Calculated properties

* AgCuAl2 in P4mm, keeping the AgCuIn2 lattice: r2SCAN (remark: doubtful) average Fermi velocity 9.979 10⁵ m/s
* LiIn in Pm-3m: PBE average Fermi velocity 12.16 10⁵ m/s, G_H 19.13 GPa, polycrystalline Young's modulus (Hill) 48.18 GPa, c11 43.10 GPa, c12 28.54 GPa, c44 35.67 GPa
* LaZrBr2 in R3m, (0001) in-plane biaxial strain of -0.5%: PBE+D3(BJ) average Fermi velocity 1.018 10⁵ m/s, strain energy 0.294 meV/atom, mean in-plane stress (negative in compression) -0.374 GPa
* Ni3Si in Pm-3m: LDA average Fermi velocity 1.696 10⁵ m/s, G_H 125.8 GPa, polycrystalline Young's modulus (Hill) 325.8 GPa, c11 390.1 GPa, c12 202.0 GPa, c44 152.9 GPa [measured: Young's modulus 139.3 GPa]
* Au2NiAg in F-43m: r2SCAN average Fermi velocity 5.917 10⁵ m/s
* HfTaN2 in P-6m2: r2SCAN (remark: doubtful) average Fermi velocity 4.877 10⁵ m/s
* NbN in P6_3/mmc, keeping the HfN lattice: r2SCAN (remark: doubtful) average Fermi velocity 4.838 10⁵ m/s
* HfN in P6_3/mmc, starting from the P63/mmc structure: PBE (remark: doubtful) average Fermi velocity 5.077 10⁵ m/s
* SnP in P6_3/mmc, starting from the NiAs-type structure: PBE average Fermi velocity 10.08 10⁵ m/s
* CuPt in P4/mmm, at 4.5 GPa: vdW-DF2 average Fermi velocity 4.316 10⁵ m/s
* CsCl-type IrAl: BLYP average Fermi velocity 3.942 10⁵ m/s
* Ta2CoAl in Pmmm: PBEsol (remark: doubtful) average Fermi velocity 3.158 10⁵ m/s